Calculated properties

tetragonal Ac2MgO4 (space group I4/mmm, No. 139) by DFT-HSE06 -> theoretical energy band gap 3.86 eV
La2AuAl7 (space group P4mm) by vdW-DF-C09 -> cell volume per atom 20.9 Å^3/atom
monoclinic PtNb5 (space group C2/m, No. 12) by DFT (LDA) (remark: doubtful: it includes the strain energy of another functional's geometry) -> ΔHf -0.23 eV/atom
rhombohedral Be4HgSTe4 (space group R3m, No. 160) by r2SCAN+D3(BJ) -> hole effective mass mh* harmonically averaged over directions 0.366 mₑ
tetragonal CuTi2Ge (space group P4/mmm, No. 123), biaxially strained by +1% in the (001) plane by LDA (VWN) -> theoretical energy band gap 0.00 eV
monoclinic SrBa5O2Se4 (space group C2/m, No. 12) by DFT-HSE06 -> theoretical lowest direct bandgap 2.894 eV
trigonal InPdAu2Sb (space group P3m1, No. 156) by PET-OMat-S (machine-learned potential) -> cell volume per atom 22.4 Å^3/atom
cubic SnGaCu (space group F-43m, No. 216) by DFT-r2SCAN -> C44 26.00 GPa, Voigt-Reuss-Hill Poisson ratio ν_VRH 0.355, longitudinal wave speed cL in a polycrystal 3.905 km/s, transverse sound velocity vt of the polycrystalline aggregate 1.851 km/s, Debye characteristic temperature from elastic data 232.6 K
triclinic Au2AsPSe8 (space group P1, No. 1) by DFT (LDA) -> theoretical energy band gap 0.53 eV
cubic W2MoTa (space group Fm-3m, No. 225), constrained to the TaNbW2 lattice by DFT-HSE06 -> average DOS within approximately ±0.2 eV of the Fermi level 0.305 states/eV per atom, average vF 9.043 10⁵ m/s
orthorhombic PdRb2S2 (space group Immm, No. 71), +1% [100] uniaxial strain by DFT-r2SCAN -> wavenumber of the lowest-lying optical phonon at the Brillouin zone centre (negative if imaginary) 57.92 1/cm, mean electronic dielectric constant ε∞ 5.135, long-wavelength refractive index n∞ averaged over polarisation directions 2.266
tetragonal CdZnCuMgSe4 (space group I-4, No. 82) by DFT-PBEsol -> wavenumber of the lowest-lying optical phonon at the Brillouin zone centre (negative if imaginary) 57.30 1/cm
Ti3MoCN3 (space group R3m) by PET-MAD-S 1.6 (machine-learned potential) (remark: without LO-TO splitting) -> highest Γ-point phonon frequency 633 1/cm
orthorhombic RhCuIr2Ba2B4 (space group C222, No. 21) by r2SCAN+rVV10 -> ΔHf -0.40 eV/atom
tetragonal Sn2Ni5Au (space group I4/mmm, No. 139) by SevenNet-l3i5 (machine-learned potential) -> C44 49.16 GPa, Voigt-Reuss-Hill Poisson ratio ν_VRH 0.365, longitudinal wave speed cL in a polycrystal 4.282 km/s, transverse sound velocity vt of the polycrystalline aggregate 1.973 km/s, Debye characteristic temperature from elastic data 273.9 K
Ag3PS4 (space group Pmn21) by DFT-r2SCAN -> ΔHf -0.29 eV/atom
monoclinic InKRb2I2Br2 (space group P2/m, No. 10) by DFT-r2SCAN -> average electron effective mass 0.53 mₑ
rhombohedral In4BAs5 (space group R3m, No. 160) by r2SCAN+rVV10 -> cell volume per atom 25.3 Å^3/atom
Sn3ZnO4 (space group Amm2) by MACE-MPA-0+D3(BJ) (machine-learned potential) -> G_VRH 16.13 GPa, aggregate Young's modulus Y (VRH) 42.55 GPa, Voigt-Reuss-Hill Poisson ratio ν_VRH 0.319
orthorhombic Be3MgSe3Te (space group Pmm2, No. 25) by DFT-r2SCAN -> theoretical lowest direct bandgap 2.557 eV
tetragonal Rh4SrP3 (space group P4/mmm, No. 123) by DFT-r2SCAN -> average DOS within approximately ±0.2 eV of the Fermi level 0.321 states/eV per atom
trigonal V2W4CN (space group P-3m1, No. 164) by DFT-PBEsol -> average DOS within approximately ±0.2 eV of the Fermi level 0.750 states/eV per atom
orthorhombic BSeF (space group Amm2, No. 38) by PBEsol+D3(BJ) -> hole effective mass mh* harmonically averaged over directions 0.662 mₑ, G_VRH 10.11 GPa, aggregate Young's modulus Y (VRH) 25.75 GPa, Voigt-Reuss-Hill Poisson ratio ν_VRH 0.273
NaK2OCl (space group P4/mbm) by DFT-PBEsol (remark: doubtful) -> hole effective mass mh* harmonically averaged over directions 1.355 mₑ